Calculated properties

Crystal; Symmetry; Method; Remark; Volume [A^3/atom]
LiVO2 (lithium vanadium oxide); P4/mmm, #123; DFT-PBEsol; not the ground state; 8.1